{"compound": "amorphous InGaZnO4 quenched at 3 K/ps", "system": "Zn atom (bonded to 4 O at 1.88 to 2.23 Å), defect-free, melt-quenched sample 8", "method": "DFT-r2SCAN", "remark": "such values missed their lab check; a learned potential made the glass", "C_Q(⁶⁷Zn) [MHz]": 30.9, "electric-field-gradient (EFG) asymmetry η": 0.67}